compound	symmetry	functional	width of the Fermi-level window between the doping limits [eV]
Sr3Ga2P4	C2/c	derived from HSE06, and from the study of doping limits (r2SCAN, against HSE06's band edges)	1.96
MgZnSn2As4	I-4, no. 82	derived from HSE06, and from the study of doping limits (r2SCAN+rVV10, against HSE06's band edges)	1.00
Ge2N3H	Cmc21	derived from HSE06, and from the study of doping limits (r2SCAN, against HSE06's band edges)	2.16
CuBS2	I-42d	derived from HSE06+D3, and from the study of doping limits (r2SCAN, against HSE06's band edges)	1.89
MgTiN2	R-3m	derived from HSE06, and from the study of doping limits (r2SCAN, against HSE06's band edges)	0.76
epsilon-In2S3	-	derived from HSE06, and from the study of doping limits (r2SCAN, against HSE06's band edges)	1.80
Sr2VN3	C2/c, no. 15	derived from HSE06, and from the study of doping limits (r2SCAN, against HSE06's band edges)	2.98
BaYCuS3	Cmcm	derived from HSE06, and from the study of doping limits (r2SCAN, against HSE06's band edges)	2.12
Sr5P8	C2/m, no. 12	derived from HSE06, and from the study of doping limits (r2SCAN, against HSE06's band edges)	1.97
Cu2HgGeTe2S2	Fmm2	derived from HSE06, and from the study of doping limits (r2SCAN, against HSE06's band edges)	0.49
CdZnGe2As4	I-4, no. 82	derived from HSE06, and from the study of doping limits (r2SCAN+rVV10, against HSE06's band edges)	1.05
Mg4Te3Se	P-4m2	derived from HSE06, and from the study of doping limits (r2SCAN+rVV10, against HSE06's band edges)	3.07
defect chalcopyrite CdGa2Te4	I-4	derived from HSE06, and from the study of doping limits (r2SCAN+rVV10, against HSE06's band edges)	1.05
Sc2S3	Fddd	derived from HSE06, and from the study of doping limits (r2SCAN, against HSE06's band edges)	2.05
Al4(P2S6)3	C2, no. 5	derived from HSE06, and from the study of doping limits (r2SCAN+rVV10, against HSE06's band edges)	1.64
MgCdSn2P4	I-4, no. 82	derived from HSE06, and from the study of doping limits (r2SCAN+rVV10, against HSE06's band edges)	1.18
RbSbS3	P2_1, no. 4	derived from HSE06, and from the study of doping limits (r2SCAN+rVV10, against HSE06's band edges)	1.25
chalcopyrite ZnSiAs2	I-42d, no. 122	derived from HSE06, and from the study of doping limits (r2SCAN+rVV10, against HSE06's band edges)	1.76
chalcopyrite MgSiP2	-	derived from HSE06, and from the study of doping limits (r2SCAN, against HSE06's band edges)	2.14
BaCaTi2O6	Amm2, no. 38	derived from HSE06, and from the study of doping limits (r2SCAN, against HSE06's band edges)	3.55
CuPt-ordered GaAs0.5P0.5	-	derived from HSE06, and from the study of doping limits (r2SCAN, against HSE06's band edges)	2.65
RbCu2TaSe4	Ama2, no. 40	derived from HSE06, and from the study of doping limits (r2SCAN+rVV10, against HSE06's band edges)	2.16
NdAsO4	P2_1/c, no. 14	derived from HSE06, and from the study of doping limits (r2SCAN, against HSE06's band edges)	3.30
chalcopyrite BeSiAs2	-	derived from HSE06, and from the study of doping limits (r2SCAN, against HSE06's band edges)	1.84
CuHg2InSe4	Cm	derived from HSE06, and from the study of doping limits (r2SCAN, against HSE06's band edges)	0.29
Ag2CdSiTe4	I-42m, no. 121	derived from HSE06, and from the study of doping limits (r2SCAN+rVV10, against HSE06's band edges)	0.37
ordered In0.875Al0.125As	F-43m, no. 216	derived from HSE06, and from the study of doping limits (r2SCAN+rVV10, against HSE06's band edges)	2.10
ZnSnAsP	Cc, no. 9	derived from HSE06, and from the study of doping limits (r2SCAN+rVV10, against HSE06's band edges)	1.28
trigonal Y2O2S	-	derived from HSE06, and from the study of doping limits (r2SCAN, against HSE06's band edges)	4.51
ordered CdTe0.2S0.8	I-4m2, no. 119	derived from HSE06, and from the study of doping limits (r2SCAN, against HSE06's band edges)	2.20
ReTe2	P-1, no. 2	derived from HSE06, and from the study of doping limits (r2SCAN+rVV10, against HSE06's band edges)	2.33
BaIn2Te4	Cccm, no. 66	derived from HSE06, and from the study of doping limits (r2SCAN, against HSE06's band edges)	1.78